Task: estimate the DFT (PBE) result for an isolated sheet of In₄Te₂SeS (+1.5% uniaxial strain along a shortest lattice vector) (remark: doubtful).
Answer: electron affinity 4.3 eV

Task: estimate the DFT (PBE) result for an isolated sheet of GeSb₂SeTe₃ (-1% uniaxial strain along a shortest lattice vector) (remark: doubtful).
Answer: electron affinity 5.1 eV

Q: What does DFT-LDA give for an isolated sheet of GaInAl₂TeSe₃ (remark: doubtful)?
A: The electron affinity is 4.2 eV.

Q: What does DFT (PBE) give for a sheet of SnSb2Te4 (+0.75% biaxial strain in its plane)?
A: The electron affinity is 4.4 eV.

Task: estimate the DFT (PBEsol) result for a sheet of PbSeO3 (+0.75% biaxial strain in its plane).
Answer: electron affinity 2.3 eV

Task: estimate the DFT-LDA result for an isolated sheet of PtAsF (+1.5% uniaxial strain in its plane, at right angles to a shortest lattice vector) (remark: doubtful).
Answer: electron affinity 4.5 eV

Q: What does DFT-LDA give for an isolated sheet of tin telluride?
A: The electron affinity is 3.6 eV.

Task: estimate the DFT (PBEsol) result for an isolated sheet of Ga₃Al₅Te₄Se₄ (+1.6% biaxial strain in its plane) (remark: doubtful).
Answer: electron affinity 4.0 eV

Task: estimate the RPBE+D3 result for an isolated sheet of InSbSeTe₂ (on the lattice of BiSbSeTe2) (remark: doubtful).
Answer: electron affinity 4.3 eV

Task: estimate the DFT (PBE) result for a sheet of Pb3GeSe4 (remark: doubtful).
Answer: electron affinity 2.8 eV

Q: What does PBE+D3(BJ) give for an isolated sheet of antimony telluride (+3% biaxial strain in its plane)?
A: The electron affinity is 4.6 eV.

Task: estimate the SCAN result for an isolated sheet of SnTiHf₄S₁₂.
Answer: electron affinity 5.9 eV

Task: estimate the HSE06@PBE result for an isolated sheet of Bi₂Sb₄Se₆Te₃ (+1.2% biaxial strain in its plane).
Answer: electron affinity 4.8 eV

Q: What does HSE06@PBE give for an isolated sheet of SnGeSeTe (+1.6% uniaxial strain along a shortest lattice vector, other dimensions held) (remark: doubtful)?
A: The electron affinity is 3.1 eV.

Task: estimate the optB86b-vdW result for an isolated sheet of GaSbSe₃ (remark: doubtful).
Answer: electron affinity 5.2 eV

Q: What does DFT (PBE) give for an isolated sheet of SnGeBi₄Te₈ (+3.6% biaxial strain in its plane)?
A: The electron affinity is 4.7 eV.

Q: What does vdW-DF-cx give for an isolated sheet of yttrium(III) selenide?
A: The electron affinity is 4.7 eV.

Q: What does DFT (PBEsol) give for an isolated sheet of CrPSe₄ (-1.2% biaxial strain in its plane)?
A: The electron affinity is 5.0 eV.

Q: What does WC give for an isolated sheet of tin selenide?
A: The electron affinity is 3.6 eV.

Task: estimate the r²SCAN+rVV10 result for a sheet of Ge2SSe (+2% biaxial strain in its plane).
Answer: electron affinity 3.4 eV

Task: estimate the DFT (PBE) result for an isolated sheet of GeBi₂SeTe₃ (remark: doubtful).
Answer: electron affinity 5.1 eV

Task: estimate the DFT (PBE) result for an isolated sheet of MoW₃S₈ (-2% uniaxial strain in its plane, at right angles to a shortest lattice vector).
Answer: electron affinity 3.7 eV

Q: What does PBE+D3(BJ) give for an isolated sheet of Ga₂SeS (remark: doubtful)?
A: The electron affinity is 3.7 eV.

Task: estimate the PBE+U result for a sheet of WMoO6 (remark: doubtful).
Answer: electron affinity 7.3 eV